Calculated properties

We ran DFT-r2SCAN on the coincidence interface of B20 CoSi(001) with TiN(001) (matched at 4:9 surface cells, rotated by 0°, TiN strained by -2.4% and -2.4%) (remark: not checked against measurements; an idealized interface; the interface was relaxed in a higher electronic state) and found that its Wcl inside CoSi (interfacial CoSi layer stays attached) is 2.92 J/m2.

When the NbS + S⁺ + 2e⁻ channel in the electron ionization of gas-phase NbS2 is calculated with CCSD(T)//ωB97X-D3(BJ) (remark: not checked against measurements; a large triples correction), the thermochemical threshold at 0 K is 15.32 eV.

We ran transition-state theory on optB88-vdW//r2SCAN+rVV10 on the reaction [C6H6N]* + MoCl5 → Cl* + [C6H6N]MoCl4 at a full inhibitor layer of aniline (bound by aniline + OH* → C6H6N* + H2O; 2.7 per nm²) on amorphous TiO2 with 4.1 OH per nm² (1.46 nm² cell, gas at 10 Pa) (remark: not checked against measurements; from a constrained structure, not a true saddle; in the adsorbed product the ligand only bridges to the surface; one patch of a glass that a learned potential made; the products lie above the transition state; with estimated vibrations) and found that its lg(k_rev/s⁻¹), T = 400 °C is 11.7.

We ran DFT-r2SCAN on missing O atom near the interface of an Al2O3 film on Si(001) (4.3 Å into the amorphous Al2O3 from interface 1, the upper (001) face of Si against Al2O3, at a site bonded to 3 Al) (remark: one site in one model; shallow levels aren't counted; includes a wider rearrangement of the stack; a lower structure may be missing) and found that its single stable charge state over the full range of EF in the Si gap is 2 e.

When the band of the C-H stretch of CH2 bonded to C and N (the higher in wavenumber of 2 such; one mode per cell) at the reacting site after the step O-H* + O-Hf(NEtMe)3* → (O)2Hf(NEtMe)2* + HNEtMe (earlier: Hf(NEtMe)4 binds at O-H and loses NEtMe as HNEtMe) on amorphous SiO2 with a surface OH density of 4.1 nm⁻² (1.5 nm² cell) is calculated with DFT-PBEsol (remark: not checked against measurements; one small patch, and a learned potential made the glass; the product may have lower forms; rough, from few k-points), the sum of the two in-plane components of the infrared intensity per cell is 18 km/mol.

We ran rev-vdW-DF2 on one Hf-for-Si substitution 3.0 Å deep in NiSi2(111) with Si termination (remark: this method missed its lab check on pure metals) and found that its Hf-for-Si substitution energy vs. solid hafnium and silicon is -0.28 eV and its segregation energy relative to the equivalent site 4.6 Å below the surface (negative if this site is favored) is -0.31 eV.

When a Cl atom (bonded to 3 Mo of the surface) of reacted HfCp2Cl2 (split into C10H9ClHf (on Mo), H (on Mo) and Cl (on Mo)) on bare Mo(110) (coverage 0.89 per nm²) is calculated with r2SCAN ΔSCF on r2SCAN+rVV10 geometries (remark: not checked against measurements; other products may be lower), the core-level Cl 2p3/2 binding-energy shift (relative to Cl bonded to Hf in gaseous HfCp2Cl2, after adding the adsorbate-free surface's work function) is -0.20 eV, the initial-state part of the Cl 2p3/2 shift (relative to Cl bonded to Hf in gaseous HfCp2Cl2, after adding the adsorbate-free surface's work function) is 2.44 eV and the final-state (screening) part of the Cl 2p3/2 shift (relative to Cl bonded to Hf in gaseous HfCp2Cl2, after adding the adsorbate-free surface's work function) is -2.64 eV.

We ran rev-vdW-DF2 on CH3F* on Cu(111) and found that its change in zero-point energy upon adsorption is 0.02 eV, its Bader charge on the adsorbate (net) is -0.04 e, its ΔΦ upon adsorption (1 adsorbate per 0.9 nm²) is -0.50 eV and its highest harmonic vibrational frequency of the adsorbate is 3037 1/cm.